First-principles data

r2SCAN+D3(BJ) run on ZrNiSb (space group Cmcm) finished: density of states within about 0.2 eV of the Fermi level = 0.647 states/eV per atom
PET-MAD-S 1.6 (machine-learned potential) run on MgAg2GeS4 (space group I-42m) finished: lowest optical phonon at the zone centre (negative if imaginary) = -56.00 cm⁻¹
r2SCAN+rVV10 run on AlNi4U (space group F-43m) finished: density of states within about 0.2 eV of the Fermi level = 1.188 states/eV per atom
r2SCAN run on BeCdPb2S4 (space group P3m1) finished: computed band gap = 0.85 eV
AM05 run on Sn2AgNiU2 (space group P-6m2) finished: density of states within about 0.2 eV of the Fermi level = 1.583 states/eV per atom, spin polarisation near the Fermi level = 37.87 %, largest spin moment on one atom = 2.242 μB
PBEsol run on MgCdZnSe3 (space group Imm2) finished: lattice constant a = 4.150 Å, lattice constant b = 4.157 Å, lattice constant c = 17.75 Å, density = 4.763 g/cm³, mean distance to the nearest neighbour = 2.523 Å
HSE06 run on RhTa (space group P21/m) finished: lowest optical phonon at the zone centre (negative if imaginary) = 84.37 cm⁻¹
r2SCAN+rVV10 run on TaNbPt2Se6Te2 (space group P3m1) finished: formation energy = -0.55 eV per atom
PBEsol run on Zn2GeTiP4 (space group I-4) finished: volume = 20.2 Å³ per atom
LMBJ run on CaAl2Te4 (space group I422), +1% biaxial strain in the (110) plane (remark: doubtful) finished: hole mass (harmonic mean over directions) = 0.569 m_e
rev-vdW-DF2 run on In3ScSr2O8 (space group R-3m), in the unit cell of Sr2In3GaO8 finished: computed band gap = 2.20 eV
PBEsol run on SrVO2H (space group P4/mmm) finished: volume = 10.9 Å³ per atom
GFN1-xTB (tight binding) run on Co3MoSi4 (space group R3), +3% equibiaxial strain in (10-10) finished: volume = 13.3 Å³ per atom
PBEsol run on K2CsAsO4 (space group I-42m), +1% strain along the [110] axis, no transverse cell relaxation (remark: doubtful) finished: hole mass (harmonic mean over directions) = 3.462 m_e
MACE-MPA-0 (machine-learned potential) run on Ni3PdPt2 (space group P2/m) finished: formation energy = -0.06 eV per atom
r2SCAN+rVV10 run on CdMg2GeS4 (space group Cm), +3% equibiaxial strain in (001) finished: volume = 19.7 Å³ per atom
WC run on Ba5P2OSe (space group P4/mmm) finished: mean electron effective mass = 0.27 electron masses
r2SCAN+rVV10 run on ReSnS4 (space group C2/m), under 6 GPa (remark: doubtful) finished: largest spin moment on one atom = 0.000 μB
r2SCAN run on ordered Sc0.6In0.2Al0.2N (space group R3m), +0.75% equibiaxial strain in (10-10) finished: volume = 11.2 Å³ per atom
r2SCAN run on LaCa2AsO6 (space group P21/c) finished: mean distance from the As site to its 6 nearest neighbours = 1.859 Å
GLLB-SC run on stillwellite-type lead borophosphate finished: computed band gap = 7.61 eV
PBEsol+D3 run on CsClF6 (space group R-3) finished: volume = 16.6 Å³ per atom
SCAN+rVV10 run on PbGa2Se2Te2 (space group Cccm) finished: formation energy = -0.44 eV per atom
PET-OMAD-S (machine-learned potential) run on WNbC2 (space group Pmm2), uniaxial [100] strain of +3% finished: volume = 11.0 Å³ per atom